Computed values

According to HSE12s, BaIrSiO6 in P312 has a lowest zone-center optical phonon frequency (negative if imaginary) of 89.85 cm⁻¹.

According to PET-OMAD-S (machine-learned potential), ordered CuGa0.5Al0.5O2 in P-3m1 has a lowest zone-center optical phonon frequency (negative if imaginary) of 55.48 cm⁻¹, an isotropic average of the lattice thermal conductivity tensor at 300 K of 22.75 W/(m K), a lattice thermal conductivity perpendicular to the c axis at 300 K of 21.81 W/(m K), a κL along the c axis at 300 K of 24.62 W/(m K) and a directionally averaged lattice thermal conductivity at 300 K without isotope scattering of 23.04 W/(m K).

According to hybrid DFT (HSE06), HfRu2As2 in I4/mmm (in the HfRu2P2 lattice) has a lowest zone-center optical phonon frequency (negative if imaginary) of 96.07 cm⁻¹.

According to DFT-PBEsol, CuAl2Se3Cl in Cm has a lowest zone-center optical phonon frequency (negative if imaginary) of 53.47 cm⁻¹.